DFT (r2SCAN) run on RuRhCo3 (Cm) finished: mean bond length at the Co site for 12-fold coordination = 2.594 angstrom